Simulation summary

According to LDA on r2SCAN+rVV10 geometries, a free-standing (101) film of 6 cation layers cut from tetragonal (P42/nmc) HfO2 (indexed on a 3.6 × 3.6 × 5.2 Å cell, bare, doped with 1 Al for Hf and 1 F for O per 45 Å² cell, dopants in the middle layers) (remark: not checked against measurements; the doped film is only metastable) has a solution energy (taking up corundum and HF and giving off monoclinic HfO2 and H2O) of 0.128 eV per Al and an absolute change in vacuum-level offset upon doping of 0.15 eV.

According to r2SCAN+rVV10, a free-standing (100) slab of polar orthorhombic (Pca21) ZrO$_2$ with 6 cation layers (c as the polar axis, adsorbate-free 1×2 supercell of area 51 Å² containing 2 Al_Zr and 1 V_O, dopants in the first cation layer from the surface) (remark: not checked against measurements) has an E$_{sol}$(Al) w.r.t. α-Al₂O₃ and monoclinic ZrO$_2$ of 0.110 eV per Al and an E$_{vac}$ offset change vs. undoped film (dopant-side face − far face) of 0.52 eV.